First-principles data

| Compound | Case | Method | Remark | Outward kinetic energy left to the Nb once it has escaped (estimated after a recoil of 12.69 eV) [eV] |
|---|---|---|---|---|
| pristine NbN(100) | recoil ejection of Nb from the surface, Nb bonded to 5 N atoms of the slab and 0.35 Å lower than the highest atom, initial velocity along the outward normal, 0.78 nm² supercell, T = 0 K | r²SCAN molecular dynamics | not checked against measurements | 3.67 |